Compound  System  Theory  Remark  ΔE(hydride → OH beside 2 trapped e⁻, q = -1) [eV]
interstitial H in amorphous Sn-Zn-O with an Sn/Zn atomic ratio of 1/1  site-averaged value  DFT (r2SCAN)  a learned potential made the glass; not checked against measurements; some of its traps are shallow in r2SCAN, and may ionise in a larger cell  -0.74
interstitial H in amorphous In-Y-O with an In/Y atomic ratio of 5/1  site-averaged value  hybrid DFT (HSE06)  a learned potential made the glass; not checked against measurements; some of its traps are shallow in r2SCAN, and may ionise in a larger cell  -0.44